Simulation summary

ordered YSn1.5Si0.5 (C222_1) | HSE | volume: 26.1 Å³ per atom
ordered Hf0.25Zr0.25Ti0.5S2 (P-1) | r2SCAN+D3(BJ) | volume: 20.8 Å³ per atom
AlCoNiAg (Pmmm) | HSE03 (remark: doubtful: it relaxed to a cell whose proportions differ from the given one's by over 8%) | volume: 13.6 Å³ per atom
ordered GaSe0.75S0.25 (Cm) | PET-OMat-S+D3(BJ) (machine-learned potential) | volume: 23.8 Å³ per atom